Simulation summary

1. Nb4Mn5Al (space group P4/mmm): r2SCAN Al local moment -0.11 μB
2. KMn(CO3)(PO4) (space group P21, No. 4): r2SCAN+U shifted to the HSE06 gap long-wavelength refractive index 1.83, ε_inf 3.33, optical constant n at 589 nm 1.90, double refraction at long wavelengths 0.204, birefringence value (Δn) at λ = 589 nm 0.251, νd 14